Simulation summary

According to DFT (LDA), Mo substituting for Ru in Ru-Cu-Ga compound RuCuGa₄ (space group Pmmm) (1/4 substitution) has a density of states within about 0.4 eV of the Fermi energy of 0.414 states/eV per atom.
According to DFT-PBEsol, Pd substituting for Cu (site 1 of 3) in CoCu5 (space group P-3m1) (20% Pd) has a density of states within about 0.4 eV of the Fermi energy of 0.641 states/eV per atom, a spin polarisation near the Fermi level of -47.10 %, a total magnetic moment per cell of 1.891 Bohr magnetons and a max. atomic spin moment m_s of 1.815 Bohr magnetons.
At the WC level, Ga substituting for Ge in ordered Ge₀.₅SiSn₀.₅C (space group P3m1) (1/4 substitution) shows a density of states within about 0.4 eV of the Fermi energy of 0.128 states/eV per atom.
At the DFT (LDA) level, the Mn-Ni-Ga compound MnNiGa (space group P6₃/mmc) shows a density of states within about 0.4 eV of the Fermi energy of 0.693 states/eV per atom, a spin polarisation near the Fermi level of -20.84 % and a max. atomic spin moment m_s of 2.862 Bohr magnetons.
At the DFT (LDA) level, B₂Sc₆SnTl (space group Fm-3m) shows a density of states within about 0.4 eV of the Fermi energy of 0.540 states/eV per atom, a shear modulus (VRH average) of 69.74 GPa, a modulus of elasticity (Hill average) of 166.3 GPa, a ν_VRH of 0.192, a polycrystalline P-wave velocity of 5.839 km/s and a polycrystalline shear wave velocity of 3.604 km/s.
At the PBE+D3(BJ) level, Sc substituting for W (site 1 of 3) in S₄Se₄TaW₃ (space group P3m1) (1/9 substitution) shows a density of states within about 0.4 eV of the Fermi energy of 0.333 states/eV per atom.
At the DFT-PBEsol level, Ti substituting for Mo in CCrMoN (space group P3m1) (1/9 substitution) (remark: doubtful) shows a density of states within about 0.4 eV of the Fermi energy of 0.421 states/eV per atom.
At the PBE+D3(BJ) level, Sc substituting for Zr (site 1 of 2) in ordered Hf₀.₆Zr₀.₄STe (space group P3m1) (25% Sc substitution) shows a density of states within about 0.4 eV of the Fermi energy of 0.271 states/eV per atom.